compound, space group, case, functional, remark, result
isolated neutral Ni–Ta atom pair, -, "lowest-energy state found, with respect to the isolated atoms", scalar-relativistic ωB97M-V, not checked against measurements, pair interaction energy at an interatomic distance of 0.8 Å 392.3 eV; pair interaction energy at an interatomic distance of 0.9 Å 225.6 eV
gas-phase dissociation MoO2Cl(OtBu)⁻ → MoO2Cl + OtBu⁻, -, -, ωB97M-V//ωB97X-D3(BJ), not checked against measurements, D(0 K) 4.51 eV
β-Ga2O3, C2/m, "interstitial N, net spin 0 μB at charge +3 and 1 μB at charge +2, in a metastable form at charge +3", DFT (r2SCAN), the same atoms are lower as another defect; this method missed its lab check, (3+/2+) thermodynamic transition level above the valence band edge 0.37 eV; (3+/2+) thermodynamic transition level below the conduction band edge 2.66 eV
acac adsorbed on Mo(111), -, acac: acetylacetonate, rev-vdW-DF2, this method missed its lab check, "formation energy referenced to gas-phase CH4, H2O and H2 2.27 eV"
Rh, "Fm-3m, cubic", "Co diffusing by the vacancy mechanism, on the Rh sublattice, in a pair with one Rh vacancy", optB86b-vdW on r²SCAN geometries, not checked against measurements, "migration barrier in all three dimensions 1.61 eV; peak energy of the highest impurity–vacancy exchange step, measured from the most strongly bound impurity–vacancy pair 1.30 eV; Eb(solute–vacancy), with Eb > 0 for attraction 0.02 eV"
amorphous In-Ga-Zn-O (In:Ga:Zn = 3:2:1), -, "O atom (bonded to 2 In and 1 Ga; 3.46 Å from the defect) at an O vacancy holding two H (charge 0; as two H on metals; the missing O was bonded to 2 In, 1 Ga and 1 Zn; nearest metals Zn at 1.9 Å, Ga at 2.1 Å, In at 2.5 Å, In at 3.1 Å and In at 3.6 Å)", DFT (r2SCAN), not checked against measurements; a learned potential made the glass; with the core hole its sign may differ, "initial-state O 1s binding energy relative to the average for oxygen in the defect-free film 0.58 eV; initial-state contribution to the O 1s binding energy shift, referenced to the same atom with no defect present 0.05 eV"
an intermediate of the gas-phase oxidative addition MoCp(CO)(NO) + CH4 → MoH(CH3)Cp(CO)(NO), -, "singlet, with both the old and the new bonds", PW6B95-D3(BJ)//ωB97X-D3(BJ) (ωB97X-V for some structures), not checked against measurements, ΔH_298 with respect to the isolated reactants -43.3 kJ mol⁻¹
W(100) without adsorbates, -, "one impact of a neutral 8 eV He atom, incident along the normal, on a line that passes 0.55 Å from W at the top and 1.49 Å from W 1.5 Å below the top, slab at 0 K, at the moment of the greatest force on the projectile", r²SCAN molecular dynamics, "one trajectory, not a mean", force on the incident particle 31.1 eV/Å; distance between the projectile and the nearest W atom 1.26 Å; signed depth of the projectile from the uppermost host atom (positive downward) -1.08 Å; E_kin of the projectile 1.11 eV